Crystal, System, Functional, Remark, Activation energy of the vacancy hop relative to that of Zr itself (difference in barriers minus vacancy binding) [eV]
substitutional Re on the Zr site in amorphous Ni50Zr50, "mean across local environments, one per site", r²SCAN, this method missed its lab check; a learned potential made the glass; some hops differ from the host atom's; only 1 site gave a value; sites were chosen for an easy hop of the host's atom, 1.02
substitutional Bi on the Zr site in amorphous Zr41Si11N48, "mean across local environments, one per site", PBEsol on r2SCAN geometries, not checked against measurements; a learned potential made the glass; some hops end in hardly any well; some hops differ from the host atom's; sites were chosen for an easy hop of the host's atom, -0.97
Ta on Zr's site in amorphous Cu50Zr50, mean over sites, r²SCAN, this method missed its lab check; a learned potential made the glass; only 1 site gave a value; sites were chosen for an easy hop of the host's atom, 0.77